First-principles data

PBE0 gives CO4Si (P321) a calculated direct band gap of 8.758 eV.

MACE-MPA-0 (machine-learned potential) predicts that NiSi4Ti (P4/mmm) has a bulk elastic modulus of 135 GPa.

PBEsol predicts that Al3CdGaO8Zn (R3m) ((0001) biaxial strain, ε = -1.5%) has a reciprocal of the direction-averaged inverse hole effective mass of 0.930 m0, a total energy per atom referenced to zero strain of 5.141 meV per atom and a mean in-plane stress (negative in compression) of -5.452 GPa.

PET-OMAD-S+D3(BJ) (machine-learned potential) predicts that S8Sn3Zr (R-3m) has a ΔHf of -0.81 eV per atom.

r2SCAN predicts that BiInNi2 (Pmn2_1) (+1.2% uniaxial deformation along [010]) has a calculated bandgap energy of 0.00 eV.

PBE gives N2O3Ti3 (Cmc2_1) ((001) biaxial strain, ε∥ = +2.4%, ε⊥ = 0) an average electron effective mass of 1.75 m0.

PBEsol gives NbO4V (Cmmm) (at 8 GPa) a N(E) within ~0.2 eV of EF of 0.545 states/eV per atom, an electron spin polarization in an energy window around EF of 81.50 % and a maximum site-projected spin moment of 1.429 μ_B.

AM05 predicts that N3TaTiW (P-6) has a N(E) within ~0.4 eV of EF of 0.153 states/eV per atom.